Computed values

PBEsol gives Ca2MgOsO6 (space group Fm-3m) a formation enthalpy of -2.2 eV atom⁻¹.

LDA predicts that Cd2SiO4 (space group I4/mmm) has a formation enthalpy of -1.8 eV atom⁻¹.

LDA predicts that half-Heusler TiRuSb (space group F-43m) has a formation enthalpy of -0.5 eV atom⁻¹.

PET-OMAD-S (machine-learned potential) predicts that Mg2STe (space group P3m1) has a formation enthalpy of -1.1 eV atom⁻¹.

PW91 gives InGaAsSb (space group Pmm2) (remark: doubtful: it includes the strain energy of another functional's geometry) a formation enthalpy of -0.2 eV atom⁻¹.

PBE predicts that Li2MnNb3O8 (space group R3m) (remark: doubtful: it includes the strain energy of another functional's geometry) has a formation enthalpy of -2.3 eV atom⁻¹.

PBE+U gives LaMn3F15 (space group R3m) a formation enthalpy of -2.8 eV atom⁻¹.

PBE predicts that Li2PdO2 (space group C2/m) has a formation enthalpy of -1.1 eV atom⁻¹.

PET-OMat-S (machine-learned potential) predicts that antiperovskite YPd3B has a formation enthalpy of -0.6 eV atom⁻¹.

SCAN gives Sr2TiZrO6 (space group P4/mmm) (remark: doubtful: it includes the strain energy of another functional's geometry) a formation enthalpy of -3.6 eV atom⁻¹.

r²SCAN gives AlPb2TaO6 (space group Fm-3m) a formation enthalpy of -2.5 eV atom⁻¹.

PET-OMAD-S (machine-learned potential) gives GaAlIn2N4 (space group Pmm2) (remark: doubtful: it includes the strain energy of another functional's geometry) a formation enthalpy of -0.2 eV atom⁻¹.

PBE predicts that Hf9Re3FeSb (space group P6_3/mmc) has a formation enthalpy of -0.3 eV atom⁻¹.

SevenNet-0 (machine-learned potential) predicts that a 2D slab of CrBr3 has a formation enthalpy of -1.0 eV atom⁻¹.

TPSS gives Fe2PAsSe6 (space group Cm) (remark: doubtful: it includes the strain energy of another functional's geometry) a formation enthalpy of -0.1 eV atom⁻¹.

PBE gives Y4P2Te3 (space group P-43m) a formation enthalpy of -0.8 eV atom⁻¹.